formula	symmetry	case	functional	remark	result	expt.
BaZnSb2	I4/mmm	-	r2SCAN+rVV10	-	bulk modulus 44 GPa	-
CsAu2Hg2	I4/mmm	-	r2SCAN+rVV10	-	density 11.07 g/cm³; cohesive energy 2.19 eV/atom; states at Fermi level 0.288 per eV per atom	-
Ca2Pd6Zn11	R-3m	-	r²SCAN	-	density 7.88 g/cm³; cohesive energy 2.83 eV/atom; states at Fermi level 0.33 per eV per atom	-
Sb (elemental antimony)	P6_3mc	-	r2SCAN+rVV10	-	net magnetic moment 0.00 μB per atom	-
VClF2	Ima2	-	r2SCAN+U	-	net magnetic moment 0.00 μB per atom	-
In2ZrF6	Pnnm	-	PBE	-	volume 27.2 Å³ per atom	-
K2CaFeO4	I-4	-	r2SCAN+rVV10	-	density 3.08 g/cm³; cohesive energy 4.57 eV/atom	-
CrRuIrO6	P4_2nm	-	r²SCAN	-	volume 10.2 Å³ per atom	-
TbPd3Au4	P4_222	-	r²SCAN	-	formation energy -0.46 eV per atom	-
RbCoO2	P4_12_12	-	r2SCAN+U	-	density 4.42 g/cm³; energy above competing phases 7 meV/atom	RbCoO2 (orthorhombic, Pbca): density = 4.46 g/cm³ (powder, directly measured, not X-ray density)
SrCaMn2O6	C222_1	-	r2SCAN+U	-	computed least direct gap 2.58 eV	-
Pd6CuPb	P4/mmm	-	r²SCAN	-	volume 15.5 Å³ per atom	-
TlBSe2S	Cc	-	vdW-DF-cx	-	density 6.02 g/cm³; energy above competing phases -6 meV/atom	-
BaNi2GeP	Cmcm	spin-paired calculation	r2SCAN+rVV10	-	formation energy -0.71 eV per atom	-
USnP2	P4/nmm	-	PBE	-	volume 22.4 Å³ per atom	-
Eu2HgO4	C2/m	-	r²SCAN	-	net magnetic moment 1.71 μB per atom	-
Mn2VPN4	P2_1	-	a test of r2SCAN's magnetic order (no splitting calculated)	-	mean altermagnetic splitting in HSE06 0.000 eV	-
BiMnO2Cl	Cm	-	r2SCAN+rVV10	-	largest atomic moment 4.04 μB; magnetisation 0.00 T; lead of parallel spins over the best other order -15.8 meV per magnetic atom	-
InNb3O6	Immm	-	r²SCAN	-	net magnetic moment 0.00 μB per atom	-
LuPt2BeSi	P4/nmm	-	r²SCAN	-	density 12.80 g/cm³; cohesive energy 5.83 eV/atom; states at Fermi level 0.364 per eV per atom	-
pseudo-hollandite RbCr5Se8	-	-	r²SCAN	-	formation energy -0.96 eV per atom	-
Ti4MoAs4	I4/m	-	r²SCAN	-	density 5.81 g/cm³; cohesive energy 4.84 eV/atom; states at Fermi level 0.65 per eV per atom	-
Ba2TbSbO6	Fm-3m	-	HSE06	4f levels left out	computed least direct gap 5.90 eV	-
SiO2 (silicon(IV) oxide)	Ima2	-	r²SCAN	-	shear modulus 21 GPa; Young's modulus 50 GPa	SiO2 (amorphous, fused quartz): shear modulus = 31.2 GPa (298 K), Young's modulus = 73 GPa
Li3PrSb2	P-3m1	-	r2SCAN+rVV10	4f moments left out	net magnetic moment 0.00 μB per atom	-
KInSe2	I-42d	-	r2SCAN+rVV10	-	formation energy -1.06 eV per atom	-
rock salt lanthanum monoxide	Fm-3m	-	r2SCAN+rVV10	-	net magnetic moment 0.00 μB per atom	-
Fe3Sb4O6F6	R3m	-	r2SCAN+U	-	largest atomic moment 3.48 μB; magnetisation 0.00 T; lead of parallel spins over the best other order -29 meV per magnetic atom	-
CaNiRh	Imma	-	r²SCAN	-	net magnetic moment 0.00 μB per atom	-
Sr4Au7Sn9	P-4m2	-	r²SCAN	-	density 9.02 g/cm³; energy above competing phases 18 meV/atom; cohesive energy 3.57 eV/atom; states at Fermi level 0.34 per eV per atom	-
La4MgO4Te3	R-3m	-	HSE06	-	computed least direct gap 2.06 eV	-
(ClO2F)(ClF)	P1	-	r2SCAN+rVV10	-	formation energy -0.36 eV per atom	-